At the DFT (PBEsol) level, Ni<sub>3</sub>Cu<sub>2</sub>Ga (P-3m1) shows an energy of formation of -0.2 eV/atom.
According to DD-PBE0, a neutral As-on-P antisite defect in B<sub>4</sub>PAsSb<sub>2</sub> (I-42m) (40-atom host supercell) has a computed widest gap near the Fermi level of 1.174 eV and a computed gap between filled and empty levels of 1.174 eV.
At the DFT (PBEsol) level, a (11-20) thin film of Ca<sub>2</sub>AgAuAs<sub>2</sub> (approximately 9 Å thick, with Cu on the outermost Ag sites) shows a computed smallest direct gap of 0.549 eV.
According to DFT (PBEsol), a (110)-oriented surface of Ti<sub>6</sub>N<sub>5</sub> (C2/m) (8.5 Å thin film) has a density of states within about 0.2 eV of the Fermi level of 0.542 states/eV per atom.
At the r²SCAN+D3(BJ)-ATM level, Nb14ZnSn (P4/mmm) shows a density of states within about 0.4 eV of the Fermi level of 1.001 states/eV per atom.
According to r2SCAN meta-GGA, a neutral F monovacancy in LiBaAlF<sub>6</sub> (P312) (27-atom host supercell) has a net spin moment of the cell of 1 μB and a largest spin moment on one atom of 0.088 μB.
At the MACE-MPA-0 (machine-learned potential) level, TiP<sub>4</sub> (C2/c) shows a bulk modulus of 93 GPa.
At the HSE12s level, the (100) surface of Ba2MgAs2 (Cmc21) (6.8 Å film) shows a computed band gap of 0.4 eV.
According to r2SCAN meta-GGA, LaAg<sub>8</sub>Zn<sub>4</sub> (I4/mmm) has a density of states within about 0.4 eV of the Fermi level of 0.386 states/eV per atom.
At the r²SCAN+D3(BJ) level, a two-dimensional crystal of PoBiBr (P3m1) (2L) shows a hole mass (harmonic mean over directions) of 1.018 m_e.
At the OFR2 level, a (10-11)-oriented surface of Ag<sub>3</sub>Te (P6<sub>3</sub>/mmc) (10.6 Å thin film) (remark: doubtful: it includes the strain energy of another functional's geometry) shows a surface energy of 0.2 J/m2.
At the r²SCAN-L level, a neutral interstitial N atom in Ti<sub>2</sub>WGe<sub>2</sub> (P4/mbm) (30-atom cell, chemical potentials of the pure elements) (remark: doubtful: it includes the strain energy of another functional's geometry) shows a defect formation energy of -0.7 eV.
According to DFT (PBEsol), a neutral La-on-Pd antisite (site 1 of 3) in La2PtPd5 (Pbam) (32-atom cell, from the pure elements) has a defect formation energy of 1.3 eV.
At the r²SCAN+D3(BJ) level, a (100)-oriented surface of LaCuO<sub>3</sub> (Pbcm) (8.0 Å thin film) shows an electron affinity of 4.2 eV.
According to PET-OMAD-S+D3(BJ) (machine-learned potential), SrAl2S2Se2 (Cccm) has a bulk modulus of 40 GPa.
At the DFT (PBEsol) level, a neutral Ta monovacancy in a sheet of Zr<sub>2</sub>TaSe<sub>6</sub> (36-atom host supercell) shows a work function of 5.5 eV.
According to r2SCAN meta-GGA, a B-for-C substitution (site 2 of 2) in Ti<sub>8</sub>C<sub>3</sub>N<sub>4</sub> (C2/m) (substituted fraction x = 1/6) has a density of states within about 0.4 eV of the Fermi level of 0.319 states/eV per atom.
According to BEEF-vdW, a (110)-oriented surface of Ta<sub>2</sub>SnO<sub>6</sub> (C2/m) (10.6 Å thin film) has an electron affinity of 4.6 eV.
At the DFT (PBEsol) level, La<sub>2</sub>HfZrPt<sub>2</sub> (Ibam) shows a lowest optical phonon at the zone centre (negative if imaginary) of 51.51 cm⁻¹.
At the HSEsol level, a (110)-oriented surface of VIr<sub>2</sub>Zn (P4/mmm) (9.9 Å thin film) (remark: doubtful: it includes the strain energy of another functional's geometry) shows a surface energy of 2.8 J/m2.
At the r²SCAN+D3(BJ) level, a neutral Zn monovacancy (site 5 of 6) in CdZn<sub>3</sub>S<sub>3</sub>Se (P3m1) (48-atom host supercell) (remark: doubtful: the moment doesn't fit the electron count, so bands are partly filled on this k-mesh) shows a computed widest gap near the Fermi level of 1.597 eV and a computed gap between filled and empty levels of 0.000 eV.
According to HSE06 hybrid DFT, a (001)-oriented surface of Pt<sub>4</sub>AuSn (P2<sub>1</sub>/m) (20.8 Å thin film) (remark: doubtful: it includes the strain energy of another functional's geometry) has a surface energy of 1.2 J/m2.
According to r²SCAN+rVV10, a (101)-oriented surface of Sr<sub>3</sub>Ca<sub>4</sub> (I4/mmm) (9.0 Å thin film) has a work function of 2.8 eV.
At the PET-OMat-S (machine-learned potential) level, Ca<sub>2</sub>GaAl<sub>2</sub> (C2/m) shows a lowest optical phonon at the zone centre (negative if imaginary) of 85.54 cm⁻¹.